DFT results

Crystal & Space group & Case & Functional & Workfunction [eV] \\
\hline
Ni4Pt5 & I4/mmm & (109) surface & r2SCAN+rVV10 & 5.2 \\
HfTi2Ge & Cmcm & (111) surface & GGA-PBEsol & 3.8 \\
InTaS2 & P-6m2 & (0001) surface & r²SCAN & 3.6 \\
GdNi2Sn & Fm-3m & (331) surface & r²SCAN & 3.2 \\
Y2Si & Cmcm & (021) surface & r²SCAN & 2.9 \\
Rh2PtSn4 & R-3m & (0001) surface & r²SCAN & 4.0 \\
Ta2NiSi2 & C2/m & (10-1) surface, no spin & r²SCAN & 4.4 \\
AuCu3-type Pt3Nd & - & (310)-oriented surface & r²SCAN & 3.7 \\
Cr3Ni7 & C2/m & (40-1) surface & r²SCAN & 4.2 \\
Er4AlS2 & Cmcm & (023) surface & r²SCAN & 3.2 \\
Ga2Pd2Mg7 & C2/m & (001)-oriented surface & r²SCAN & 3.6 \\
Co2Ir & Cmcm & (001) surface & r2SCAN+rVV10 & 5.2 \\
Al3Fe14Dy2 & R-3m & (10-11)-oriented surface & r²SCAN & 3.9 \\
InHo & Pm-3m & (211)-oriented surface & GGA-PBEsol & 3.4 \\
YPd2Cu2Ag & Imm2 & (110) surface & r²SCAN & 4.4 \\
In2Au & Fm-3m & (110)-oriented surface & r2SCAN+rVV10 & 4.4 \\
VNb2C2 & C2/c & (11-1)-oriented surface & r²SCAN & 3.6 \\
half-Heusler IrZrAs & - & (110)-oriented surface & r²SCAN & 3.8 \\
Tm4AsS3 & Cmmm & (021)-oriented surface & r2SCAN+rVV10 & 2.6 \\
ZrAsSe & Immm & (010) surface & r²SCAN & 5.0 \\
Mg3Pd4Sb & R-3m & (01-15) surface & r2SCAN+rVV10 & 4.0 \\
Hf2Ge & I4/mcm & (211) surface & r2SCAN+rVV10 & 4.3 \\
GaFe7 & I4/mmm & (100)-oriented surface & r²SCAN & 4.8 \\
HfTiN & Cmmm & (021) surface & r²SCAN & 4.1 \\